Si2Ti (space group Fddd), solute Ir atoms, rich limits set by the pure elements or spontaneous vacancies, ignoring other compounds / RPBE on r2SCAN geometries (remark: the same calculation in r2SCAN missed its lab check; this route is in doubt) / equilibrium E_a for Ti-vacancy-assisted diffusion from the ground-state site, Ti-rich 7.80 eV / Ti-rich equilibrium activation enthalpy of diffusion via V_Si, with its most stable site as the zero of energy 1.68 eV / Si-rich equilibrium activation enthalpy of diffusion via V_Ti, with its most stable site as the zero of energy 5.64 eV / equilibrium E_a for Si-vacancy-assisted diffusion from the ground-state site, Si-rich 4.17 eV